{"formula": "rhombohedral Nb3Fe8Al", "sg": "R3m, #160", "xc": "r²SCAN", "formation energy [eV per atom]": -0.08}
{"formula": "monoclinic Sr8In2Ga", "sg": "C2/m, #12", "xc": "r²SCAN", "mean Bader basin volume (Sr) [Å³]": 28.0, "mean Bader basin volume (In) [Å³]": 73.7, "mean Bader basin volume (Ga) [Å³]": 71.9}
{"formula": "monoclinic Mn2RhI6", "sg": "C2/m, #12", "xc": "r2SCAN+U+rVV10", "hole density of states mass [m_e]": 2.7, "effective density of valence states at 300 K [per cm³]": 1.1e+20, "distance to the next valence band of its spin [eV]": 0.87}
{"formula": "NaV2Cl6", "sg": "C2/m", "xc": "r2SCAN+U", "site moments (V) [μB]": 2.15}